{"formula": "Na2VO3", "sg": "Cmc21", "xc": "r2SCAN", "modulus of rigidity (G) [GPa]": 25, "Young's modulus [GPa]": 64}
{"formula": "barium copper thorium selenide (Ba₂Cu₂ThSe₅)", "sg": "C2/m", "case": "(101̄) surface plane", "xc": "r2SCAN", "IP [eV]": 4.96}
{"formula": "LiRh3O6", "sg": "C2/m", "xc": "SCAN", "volumetric mass density [g/cm3]": 6.04, "DOS(E_F) [per eV per atom]": 0.52}
{"formula": "Sn₇AlGa₁₅NiO₄₀", "sg": "P1", "xc": "r²SCANh", "formation enthalpy [eV per atom]": -1.92}
{"formula": "RhPSe", "sg": "P2₁3", "xc": "r²SCAN+rVV10", "calculated energy band gap [eV]": 1.39}
{"formula": "ThGeO4", "sg": "I41/a", "xc": "r2SCAN", "volumetric mass density [g/cm3]": 7.99, "energy relative to the most stable decomposition products [meV/atom]": -8, "cohesive energy (E_coh) [eV per atom]": 6.54, "observed": "density 8.05 g/cm³ (scheelite (α), X-ray density)"}
{"formula": "Zn2BPN4", "sg": "I-4", "xc": "DD-r²SCANH with spin-orbit coupling", "DD-r2SCANH minimum direct gap minus fundamental gap [eV]": 0.36}
{"formula": "sodium aluminum selenide (Na₄AlSe₃)", "sg": "C2/m", "xc": "r²SCAN+rVV10", "volume [Å³/atom]": 24.6}
{"formula": "barium niobium fluoride (Ba₄Nb₃F₂₃)", "sg": "Cc", "case": "(010) surface plane", "xc": "r2SCAN", "IP [eV]": 8.61}
{"formula": "K2Ba3F8", "sg": "P-3m1", "xc": "r²SCAN+rVV10", "net spin moment [Bohr magnetons per atom]": 0.00}
{"formula": "zirconium titanium nitride (ZrTi₄N₅)", "sg": "I4/m", "xc": "r2SCAN", "volume [Å³/atom]": 10.1}
{"formula": "manganese uranium nitride (MnU₄N₈)", "sg": "I4/mmm", "xc": "HSE06", "calculated smallest valence-to-conduction band separation at the same k-point [eV]": 0.25}
{"formula": "Cs₃Mo₁₂O₄₀As", "sg": "I23", "xc": "r²SCAN+U", "volume [Å³/atom]": 15.8}
{"formula": "In₆Bi₄TlSbS₁₈", "sg": "Pm", "xc": "HSE06+D3", "net spin moment [Bohr magnetons per atom]": 0.00}
{"formula": "Sr16Ti15PoO48", "sg": "P-1", "xc": "HSE06", "volumetric mass density [g/cm3]": 5.33}
{"formula": "CaSi2B2O8", "sg": "Pnma", "case": "(100) surface", "xc": "r2SCAN", "IP [eV]": 7.25}